| Formula | Case | Functional | Remark | Energy of mixing from SnSSe and GeSSe as such sheets [meV/atom] |
|---|---|---|---|---|
| Ge₃S₄Se₄Sn | freestanding sheet | RPBE+D3 | doubtful: the cell and its end members may not have kept one structure | 15.01 |